DFT results

r²SCAN+rVV10 run on Tl2TmInBr6 in R3 (remark: 4f levels left out) finished: theoretical band gap = 2.8 eV
DFT-r2SCAN run on BaMgIrIn2 in P4/mmm finished: resistivity times mean free path along worst axis = 34.9 ×10⁻¹⁶ Ω m², spin polarisation of current = 24 %
DFT-r2SCAN run on Cr4GeSiC2 in P-6m2 finished: net moment = 0.2 μB/atom
r²SCAN+rVV10 run on RbLaNb6Cl18 in R3 finished: mean Bader basin volume (Rb) = 27.5 Å³, mean Bader basin volume (La) = 20.8 Å³, mean Bader basin volume (Nb) = 13.7 Å³, mean Bader basin volume (Cl) = 27.8 Å³
r²SCAN+SOC run on Rb2H(BH4) in Imm2 finished: valence spin splitting = 3 meV, conduction spin splitting = 0.00 meV
DFT-r2SCAN run on Ag6TeS2 in C2/c finished: distance to the next valence band = 0.42 eV
DFT-r2SCAN run on Ba2Pd(PO4)2 in C2/m finished: electron density of states mass = 11 m_e, effective density of conduction states at 300 K = 8.8e+20 per cm³, distance to the next conduction band = 3.31 eV, hole mass = 4.7 m_e, hole density of states mass = 11 m_e, effective density of valence states at 300 K = 9.6e+20 per cm³
DFT-r2SCAN run on TaFe3B2 in P6/mmm finished: field gradient Vzz (Ta) = -11.9 ×10²¹ V/m², field gradient's asymmetry (Ta) = 0.00, quadrupole coupling size (Ta) = 913 MHz, highest NQR line (Ta) = 196 MHz, field gradient Vzz (Fe) = -4.47 ×10²¹ V/m², field gradient's asymmetry (Fe) = 0.11